Computed values

| Formula | Symmetry | Theory | Remark | net spin moment [μB per atom] |
|---|---|---|---|---|
| TiSn₂As₄ | R3̄m | r2SCAN+rVV10 | - | 0.00 |
| BaN₂ | P4₂/mnm | r²SCAN | - | 0.00 |
| BaAg₃P | P3m1 | r²SCAN | - | 0.00 |
| Sc₆MnNi | Imm2 | r²SCAN | - | 0.00 |
| ScAg3GaBi3 | P3m1 | r2SCAN+rVV10 | - | 0.00 |
| Fe₂OF₄ | Pmma | r2SCAN+U | - | 0.00 |
| Cu₃B₇O₁₃ | F4̄3c | r2SCAN+U | the magnetic order is undecided | 0.09 |
| Mg₉CoPd₂Au₆ | P3̄1m | r²SCAN | - | 0.10 |
| V2O5 | Cmcm | r2SCAN+rVV10 | - | 0.00 |
| HoGaBr₆ | P1̄ | r2SCAN+rVV10 | 4f moments left out | 0.00 |
| InNbTe₃ | Pnma | r2SCAN+rVV10 | - | 0.00 |
| LiBeSc₅V₂N₈ | P2/m | r²SCAN | - | 0.00 |
| Pa2Se3 | Pnma | r²SCAN | - | 0.00 |
| YMnInO₅ | Pnma | r2SCAN+U | - | 0.38 |
| ThC | Cmcm | r²SCAN | - | 0.00 |
| ScNbGa | P4/nmm | r²SCAN | - | 0.00 |